First-principles data

When layered hexagonal (held flat) ZnO with uncompensated vacancies on 2.08% of the O sites (variable-cell relaxation to zero stress, Zn48O47 supercell) is calculated with r2SCAN (remark: not checked against measurements), the lattice constant a is 3.406 Å and the lattice constant c is 4.482 Å. We ran HSE06 on r2SCAN geometries on a Zn atom (bonded to 3 O; to 4 O without the defect; 1.61 Å from the defect) at an O vacancy (charge 0; the missing O was bonded to 1 In and 3 Zn; nearest metals Zn at 1.6 Å, Zn at 1.8 Å, In at 1.9 Å, Zn at 2.5 Å and Ga at 3.3 Å) in amorphous form of InGaZnO4 (remark: such values missed their lab check; a learned potential made the glass) and found that its quadrupole coupling C_Q of ⁶⁷Zn is 28.2 MHz. When an inhibitor layer of hexanethiol (bound by HexSH + OH* → C6H13S* + H2O) on amorphous SiO2 with 4.1 OH per 100 Å² of surface (surface cell area 1.45 nm²) is calculated with r2SCAN+rVV10 (remark: this method missed its lab check on layers' densities and losses; one patch of a glass that a learned potential made; the full layer is unfavourable at 200 °C and 100 Pa; the slab has a lower form; this layer may not form), the reaction energy per added molecule (from 2.8 to 3.4 per nm²) is 0.38 eV and the reaction energy per added molecule (from 3.4 to 4.1 per nm²) is 1.03 eV. We ran ωB97M(2)//PBE0-D3(BJ) on the gas-phase reaction CrO2Et2 → CrO2HEt + C2H4 (remark: not checked against measurements) and found that its reaction enthalpy at 298 K is 113.4 kJ/mol. When the reaction Ru(Me-amd)* + O* → Ru* + CH3NC(CH3)(O)NCH3* on Ru(0001) (Me-amd: N,N'-dimethylacetamidinate) is calculated with r2SCAN+rVV10//rev-vdW-DF2 (remark: this method puts whole depositions too far uphill), the reaction energy (each species adsorbed separately) is 1.10 eV. We ran ωB97M-V/C-PCM//B3LYP-D4 on Ge–Ge bond scission in GeH2(GeH3)-GeH3 (Ge cluster model) by aqueous OH⁻ in the presence of N(CH3)4⁺ (direct reaction with 1 M pre-associated etchant without forming an adduct, 3 extra explicit solvent waters) (remark: this method missed its lab check; no saddle was found, so a constrained structure stands in for it) and found that its Gibbs energy of the first transition state relative to the separated reactants (Ge-O forms, Ge-Ge breaks and H transfer, 25 °C) is 79.0 kJ/mol. When hexagonal MoP (orientation-averaged, single crystal, diffuse surface scattering (p = 0)) is calculated with RPBE + a Boltzmann size-effect model (remark: not checked against measurements; its bulk resistivity comes from a calculation that missed its lab check), the thin-film resistivity at 295 K (5 nm thick) is 22.7 μΩ cm, the thin-film resistivity at 295 K (10 nm thick) is 17.3 μΩ cm, the thin-film resistivity at 295 K (20 nm thick) is 14.4 μΩ cm and the thin-film resistivity at 295 K (50 nm thick) is 12.7 μΩ cm. When the band of the O-H stretch of hydrogen-bonded OH bonded to two Hf (the higher in wavenumber of 2 such; one mode per cell) at the reacting site before the step (O)2HfCl2* + H2O → (O)2HfCl(OH)* + HCl (earlier: HfCl4 binds at O-H and loses Cl as HCl, then the grafted group loses Cl as HCl to another O-H) on OH-covered monoclinic HfO2(-111) (2.3 terminal OH nm⁻², 2.3 bridging OH nm⁻²) (1.3 nm² surface cell) is calculated with PBEsol (remark: such values missed their lab check in r2SCAN+rVV10), the harmonic wavenumber is 3038 cm-1. We ran rev-vdW-DF2//r2SCAN+rVV10 on the reaction Si-H* + aniline → Si-NHPh* + H2 on β-Si3N4(0001) functionalized with Si-H (6.0 nm⁻²) and NH (6.0 nm⁻²) (surface cell area 1.50 nm²) (remark: r2SCAN+rVV10 missed its lab check on barriers) and found that its activation barrier (from the adsorbed state) is 2.28 eV and its transition-state energy (relative to the separated reactants) is 1.68 eV. When the gas-phase reaction Ti(NHEt)(NMe2)3 → Ti(NH2)(NMe2)3 + C2H4 is calculated with transition-state theory on r2SCAN-D4//PBE0-D3(BJ) (remark: not checked against measurements), the log10 of the high-pressure rate constant in s⁻¹ (200 °C) is -15.7, the log10 of the high-pressure rate constant in s⁻¹ (300 °C) is -10.6 and the log10 of the high-pressure rate constant in s⁻¹ (400 °C) is -7.1. We ran HSE06 on a substitutional nitrogen impurity (N_O) in amorphous In-Ga-Zn-O of composition In:Ga:Zn = 1:1:2 (O site originally coordinated by two Ga (1.79, 1.85 Å) and one Zn (1.94 Å), Fermi level at the CBM, referenced to ½N2 and ½O2) (remark: a learned potential made the glass; not checked against measurements, and a related check on crystals missed; one site in one model) and found that its formation energy (charge +1) is 5.30 eV and its formation energy (charge -1) is 3.52 eV. When the reaction SiH2Cl2(g) → SiHCl2* + H* (dissociative adsorption) at two neighbouring rebonded atoms at a step's foot (bare Si and bare Si) on clean Si(001)-2×1 with rebonded SB steps (4.73 nm² cell) is calculated with r2SCAN+rVV10 (remark: not checked against measurements; the steps were kept buckled, though a level form with spins is lower in some methods), the adsorption energy before reaction (negative if bound) is -0.62 eV.